{"compound": "fcc Cu Σ9 (114)[1-10] symmetrical tilt grain boundary with Al impurity", "system": "solute coverage of one atom per 1.08 nm²", "method": "RPBE", "remark": "the same calculation in r2SCAN missed its lab check", "impurity segregation energy from substitutional solution in bulk copper, energetically most favourable site (negative if bound) [eV]": -0.03}